DFT results

crystal & space group & method & DOS near E$_{F}$ (about ±0.4 eV) [states/eV per atom] \\
\hline
B5AlN4As2 & P3m1 & HSE & 0.072 \\